Computed values

| crystal | symmetry | system | method | result |
|---|---|---|---|---|
| Al$_{2}$BaMg$_{2}$N$_{4}$ | Cm, no. 8 | holes | r2SCAN + spin-orbit coupling | highest power factor over relaxation time (300 K) 11 ×10¹⁰ W/(m K² s); highest power factor over relaxation time (600 K) 29 ×10¹⁰ W/(m K² s); highest power factor over relaxation time (900 K) 43 ×10¹⁰ W/(m K² s) |
| Mg$_{2}$O$_{4}$Zr | C2/m, no. 12 | holes | HSE06 + spin-orbit coupling | highest power factor over relaxation time (with a coefficient of at least 100 microvolt per K, 300 K) 10 ×10¹⁰ W/(m K² s) |